Simulation summary

With DFT-r2SCAN, we obtain for aluminium thiophosphate [I-4] (remark: doubtful) a directionally averaged hole effective mass (harmonic mean) of 1.039 m_e.

With DFT-PBEsol, we obtain for Cd3SeTe2 [P3m1] (-2.4% uniaxial strain along [0001]) a calculated minimum direct band gap of 0.309 eV.